First-principles data

Task: estimate the r2SCAN meta-GGA result for Fe₄MnSb₁₂ (#204) (remark: the magnetic order is undecided).
Answer: magnetic moment 0.52 Bohr magnetons per atom